First-principles data

| Formula | Symmetry | System | Method | Remark | Result |
|---|---|---|---|---|---|
| BaCo$_{2}$O$_{4}$ (barium cobalt oxide) | #36 | - | r2SCAN | - | density 5.05 g/cm³; energy above competing phases 59 meV/atom; cohesive energy 5.04 eV/atom |
| MgFeV$_{4}$O$_{12}$ (magnesium iron vanadium oxide) | #10 | - | r²SCAN+U | the magnetic order is undecided | net magnetic moment 0.0 μB/atom |
| W4H3 | I-43d | (211) surface | r2SCAN | perhaps lowered by a distortion | surface energy 0.7 J/m2 |
| LaTiVO$_{6}$ (lanthanum titanium vanadium oxide) | #2 | - | r2SCAN | - | formation energy -3.3 eV/atom |
| Al2WN4 | Cmmm | - | r2SCAN | - | formation energy -0.8 eV/atom |
| FeRu$_{2}$B (iron ruthenium boride) | #194 | - | r2SCAN | - | net magnetic moment 0.0 μB/atom |
| ZnBeSe$_{2}$ (zinc beryllium selenide) | #92 | - | r²SCAN+rVV10 | - | net magnetic moment 0.0 μB/atom |
| CuCdO$_{2}$ (copper cadmium oxide) | #15 | - | r²SCAN+U | - | density 7.67 g/cm³; energy above competing phases 120 meV/atom |
| TiGeO$_{4}$ | #88 | - | r2SCAN | - | formation energy -2.5 eV/atom |
| Ba$_{2}$ZnO$_{3}$ (barium zinc oxide) | #15 | - | r2SCAN | - | formation energy -2.5 eV/atom |
| Rb$_{3}$SbTe$_{4}$(011) | #62 | - | r²SCAN+rVV10 | - | surface energy 0.2 J/m2 |
| ZnHfN (zinc hafnium nitride) | #156 | - | r2SCAN | - | formation energy -1.0 eV/atom |